Computed values

Formula; Space group; Functional; Result
PaCuGe; P63/mmc; DFT (r2SCAN); volume 19 Å³ per atom
triclinic Ge5As4P25; #2; r2SCAN+rVV10; bulk modulus 34 GPa